Simulation summary

SCAN gives orthorhombic Mg2MnGaN4 (1 1 0) (Pmn21) (d_slab = 8.5 Å) a largest spin moment on one atom of 1.787 μB.
TASK predicts that huntite-type DyAl3B4O12 has a largest spin moment on one atom of 4.800 μB.
r2SCAN gives orthorhombic CrAs2 (Pnn2) a largest spin moment on one atom of 2.621 μB.
HSE06 gives tetragonal Cs2VF4 (0 0 1) (I4/mmm) (d_slab = 7.3 Å) (remark: not the ground state) a largest spin moment on one atom of 2.433 μB.
r2SCAN+rVV10 gives orthorhombic CdNiF4 (0 1 0) (Cmmm) (d_slab = 10.4 Å) a largest spin moment on one atom of 1.762 μB.
HSE06 gives monoclinic Gd2Ge2O7 (1 1 0) (C2/m) (d_slab = 5.5 Å) a largest spin moment on one atom of 6.844 μB.
HISS gives tetragonal GdNbO4 (1 0 1) (I41/a) (d_slab = 4.7 Å) a largest spin moment on one atom of 6.890 μB.
PBEsol gives monoclinic NaErCl4 (P2/c) a largest spin moment on one atom of 2.837 μB.
r2SCAN gives rhombohedral CsErS2 (11-20) (R-3m) (d_slab = 4.0 Å) a largest spin moment on one atom of 2.924 μB.
PBEsol gives vanadium on the scandium site in rhombohedral YScO2 (R-3m) (sublattice concentration 1/7) a largest spin moment on one atom of 1.407 μB.
r2SCAN gives monoclinic Cr2TiO4 (C2/c) a largest spin moment on one atom of 3.093 μB.
r2SCAN gives cubic TiFe2Si (1 1 0) (Fm-3m) (d_slab = 4.0 Å) (remark: doubtful) a largest spin moment on one atom of 1.957 μB.
PBEsol gives monoclinic TbHO2 (0 1 0) (d_slab = 3.6 Å) a largest spin moment on one atom of 5.798 μB.
r2SCAN+rVV10 predicts that cubic HfVF6 (Fm-3m) has a largest spin moment on one atom of 2.404 μB.
r2SCAN gives trigonal RaFeTeO6 (P312) a largest spin moment on one atom of 1.733 μB.
r2SCAN+rVV10 predicts that a two-dimensional crystal of monoclinic AgCrP2S6 (P2/c) (2 layers thick) (remark: not the ground state) has a largest spin moment on one atom of 2.885 μB.
LDA predicts that a neutral Zr-on-Bi antisite (site 2 of 2) in CaBi2ZrO6 (R3) (30-atom cell) (remark: doubtful: differences from other cells or methods may come from unequal k-meshes, smearings or other settings) has a largest spin moment on one atom of 0.356 μB.
HSEsol gives the (001) surface of CaCoF4 (I41/a) (8.2 Å film) a largest spin moment on one atom of 2.673 μB.
PBEsol predicts that tetragonal Tb2O2Te (1 0 1) (I4/mmm) (d_slab = 3.7 Å) has a largest spin moment on one atom of 5.715 μB.
r2SCAN gives Ba6Ni5O15 (R32) a largest spin moment on one atom of 1.642 μB.
optB86b-vdW+U gives monoclinic GdBiO3 (Cm) a largest spin moment on one atom of 6.841 μB.
r2SCAN gives a neutral chlorine vacancy defect (site 2 of 2) in monoclinic MoO2Cl2 (Cc) (30-atom supercell) (remark: doubtful: the result may have an error that comes from the set-up or the analysis) a largest spin moment on one atom of 0.373 μB.
AM05 predicts that Rb2RhF6 (P-3m1) has a largest spin moment on one atom of 0.665 μB.
PBEsol gives a neutral boron vacancy defect in calcite-type FeBO3 (40-atom supercell) (remark: doubtful: the result may have an error that comes from the set-up or the analysis) a largest spin moment on one atom of 3.517 μB.